Computed values

rev-vdW-DF2 gives Hf(NEt2)4 adsorbed on bare Ru(0001) (molecular adsorption, coverage 0.63 nm⁻²) a min. d(Hf–Ru), adsorbate Hf to surface Ru of 2.86 angstrom.